Simulation summary

Within r2SCAN-L, Ti8Ir2Ga (C2/m, no. 12) is found to have a near-Fermi-level density of states (DOS, window half-width ≈ 0.4 eV) of 1.073 states/eV per atom. Within r²SCAN, the neutral point defect Si_P in La6SiP2S3 (C2/m, no. 12) (36-atom supercell) is found to have an average outward movement of the atoms coordinating the defect site of 0.016 angstrom and a largest host-atom relaxation distance of 0.028 angstrom. The point defect Ag_Au in Rh3AuZn4 (Pmmm, no. 47) (substitution level 1/4) was studied in r2SCAN+rVV10, where its near-Fermi-level density of states (DOS, window half-width ≈ 0.4 eV) equals 0.315 states/eV per atom. An isolated sheet of CrAlSe3 (P2_1/m, no. 11) (number of layers: 2) was studied in HISS, where its calculated energy gap equals 1.94 eV. Within r²SCAN, SrRhGa (P4/nmm, no. 129) is found to have a unit cell dimension a of 4.400 angstrom, a c lattice constant of 7.415 angstrom, a mass per unit volume of 6.021 g/cm^3, a mean nearest-neighbor separation of 2.726 angstrom and a shortest interatomic contact of 2.510 angstrom. Within MACE-MPA-0 (machine-learned potential), Li substituting for Ag (site 2 of 3) in Ca4MgAg3 (P4/mmm) (1 in 12) is found to have a substitutional energy of 0.51 eV. Within GGA-PBEsol, KFeAgF6(100) (C2, no. 5) (11.8 Å thick film) (remark: doubtful: the cells may be in different spin or electronic states, so their differences needn't come from the stated change) is found to have a valence band maximum below the vacuum level of 6.99 eV. Within PET-OMat-S+D3(BJ) (machine-learned potential), Cu2AgTaSSe3 (Cm, no. 8) is found to have a mean atomic volume of 23.1 Å^3/atom. Within LDA, Co6BSi2 (P-62m) is found to have a net magnetic moment μ of 0.34 μB per atom. Within LAK, a neutral In-on-Au antisite in Sr2IrAuIn4 (Amm2) (32-atom cell) is found to have a near-Fermi-level density of states (DOS, window half-width ≈ 0.4 eV) of 0.426 states/eV per atom. Within HSE, Ag4TiTe4 (I-42m) is found to have a median photon energy of the optical transitions of 4.145 eV. TlNbOF4(100) (C2, no. 5) (9.3 Å thick film) was studied in HSE, where its calculated smallest direct gap equals 5.703 eV. Within MS-B86bl, the point defect Tl_Hg in Cd3HgSe4 (Pmn2_1, no. 31) (substitution level 1/4) (remark: doubtful: it includes the strain energy of another functional's geometry) is found to have a substitutional energy of 0.43 eV. An isolated sheet of GeBiTe3 (P-31m, no. 162) (number of layers: 2) was studied in r2SCAN+D3(BJ), where its mean nearest-neighbor separation equals 2.667 angstrom, its out-of-plane distance between the outermost atoms equals 11.34 angstrom and its average interlayer distance d equals 7.312 angstrom. Within GGA-PBEsol, Te substituting for Cd in chalcopyrite CdGeAs2 (I-42d) (1 in 8) is found to have a calculated energy gap between occupied and unoccupied states of 0.000 eV. Ta3MoGa2C2 (P3m1, no. 156) was studied in r2SCAN+SOC, where its near-Fermi-level density of states (DOS, window half-width ≈ 0.2 eV) equals 0.408 states/eV per atom. Li2Al2Se3S (C2, no. 5) was studied in HSE, where its calculated energy gap equals 4.08 eV. FrCsMn2Br6 (P-6m2, no. 187) was studied in MS1 (remark: not the ground state; doubtful: it includes the strain energy of another functional's geometry), where its mixing enthalpy with respect to P63/mmc FrMnBr3 and P63/mmc CsMnBr3 equals 0.841 meV atom⁻¹. The neutral point defect S_Se (site 1 of 4) in Ge6SSe4Te (P3m1, no. 156) (36-atom supercell, elemental reference states) was studied in LDA (remark: doubtful: it includes the strain energy of another functional's geometry), where its E_f equals -0.26 eV. SrSn2Ge2(11-20) (P-3m1, no. 164) (9.6 Å thick film) was studied in HSE (remark: doubtful: it includes the strain energy of another functional's geometry), where its γ_surf equals 0.53 J/m2. Within r²SCAN, Cs2GeBrCl4I (I4mm, no. 107) is found to have a hole conductivity effective mass (directional harmonic mean) of 1.194 mₑ, a G_Hill of 6.38 GPa, an aggregate Young's modulus Y (VRH) of 16.18 GPa, an elastic tensor component C11 of 22.83 GPa, an elastic tensor component C12 of 6.72 GPa and an elastic tensor component C13 of 8.75 GPa. Si substituting for C (next to 3 Ti and 3 V) in Ti5V3C2N2 (Cm) (1 in 4) was studied in optB88-vdW (remark: doubtful: it includes the strain energy of another functional's geometry), where its substitutional energy equals 3.06 eV. The point defect Rb_Ba in Ba2Ti6O13 (C2/m, no. 12) (substitution level 1/4) was studied in r²SCAN, where its near-Fermi-level density of states (DOS, window half-width ≈ 0.4 eV) equals 0.306 states/eV per atom. NiCu3Ru5 (Imm2, no. 44) was studied in r²SCAN, where its near-Fermi-level density of states (DOS, window half-width ≈ 0.4 eV) equals 0.926 states/eV per atom and its mixing enthalpy with respect to I4/mmm NiCu8 and I4/mmm NiRu8 equals 111.0 meV atom⁻¹.